Simulation summary

When the reaction Ge-O-H* + Hf(NMe2)4 → Ge-O-Hf(NMe2)3* + HNMe2 (next cycle's ligand exchange; following O-H* + GeCl4 → O-GeCl3* + HCl and then O-GeCl3* + H2O → O-GeCl2(OH)* + HCl and then O-GeCl2(OH)* + H2O → O-GeCl(OH)2* + HCl and then O-GeCl(OH)2* + H2O → O-Ge(OH)3* + HCl; the grafted Ge is bonded to one O of the surface) on α-cristobalite SiO2(101) with single silanols (one OH per surface Si) at 4.9 per nm² (1.63 nm² supercell) is calculated with transition-state theory on ωB97M-V//r2SCAN+rVV10 (remark: r2SCAN+rVV10 missed its lab check on barriers; a barrierless path may exist; a lower path may exist), the log10 k_ads→TS (k in s⁻¹) at 100 °C is 10.7, the log10 k_ads→TS (k in s⁻¹) at 200 °C is 11.2, the log10 k_ads→TS (k in s⁻¹) at 300 °C is 11.6 and the log10 k_ads→TS (k in s⁻¹) at 400 °C is 11.9.
We ran HSE06 on r2SCAN geometries on an In atom (with a share of the trapped electrons; neighbours O at 2.24, 2.32, 2.33 and 2.45 Å; nearest metal Ga at 3.06 Å; 3.96 Å from the defect) at an O vacancy holding one H (charge -1; as H on metal; the missing O was bonded to 2 In and 1 Ga; nearest metals Ga at 2.1 Å, Ga at 2.3 Å, In at 2.6 Å, In at 2.8 Å and In at 3.5 Å) in amorphous InGaZnO4 (remark: such values missed their lab check, which had only other elements; a learned potential made the glass; it may ionize in a larger cell; metals trap two of the electrons, and in HSE06 such forms are almost never as stable as charge +1) and found that its C_Q(¹¹⁵In) is -168 MHz and its asymmetry η_Q of the quadrupole coupling tensor is 0.29.